First-principles data

[rev-vdW-DF2] α-cristobalite SiO2(101) with 4.9 single silanols per nm², band of the C-C stretch of CH bonded to two C and Hf (the lower in wavenumber of 2 such; one mode per cell) at the reacting site after the step O-Hf(C5H5)(NMe2)2* → O-HfH(C5H5)(NMe2)* + MeN=CH2 (earlier: HfCp(NMe2)3 binds at O-H and loses NMe2 as HNMe2), 1.6 nm² cell (remark: not checked against measurements; the product may have lower forms): out-of-plane IR intensity per cell = 0.3 km/mol